DFT results

compound; space group; case; functional; remark; result
NaCl-type CuO; -; -; DFT-r2SCAN; -; mean density of states in a window of roughly ±0.4 eV centred on EF 0.717 states/eV per atom
PtS2; -; atomically thin sheet; DFT-PBE; without LO-TO splitting; highest-frequency Γ mode without LO–TO splitting 325 1/cm
SrRh2; Fd-3m; -; DFT-PBEsol; -; lowest zone-center optical phonon frequency (negative if imaginary) 81.07 1/cm
CoNiCu; P3m1; (10-10) plane strained biaxially by -0.75%; EAM (force field); -; volume 11.2 Å³ per atom
AlBNSb; Pmm2; -; DFT-PBEsol; -; "mean density of states in a window of roughly ±0.2 eV centred on EF 0.264 states/eV per atom; mean Fermi speed 6.933 10⁵ m/s"
MgSnTe2; P4/mmm; -; DFT-PBE; -; "ρ_calc 5.507 g/cm³; mean nearest-neighbour distance 3.104 angstrom; lattice parameter a 4.398 angstrom; cell length c 6.209 angstrom; average distance from the Te site to its 6 nearest neighbors 3.108 angstrom"
Ba2TiPbO6; Amm2; (001) plane strained biaxially by +0.75%; DFT-PBE; -; "total energy per atom referenced to zero strain 1.092 meV per atom; average in-plane normal stress (+ tensile, − compressive) 1.642 GPa"
Pb2SbNbO6; Amm2; (001) plane strained biaxially by +2.4%; DFT-PBE; -; average electron effective mass 0.67 mₑ